DFT results

Ta6PdPt (space group Pm-3, No. 200), uniaxially strained by -0.8% along [111] by GGA-PBEsol => mean atomic volume 17 Å³ per atom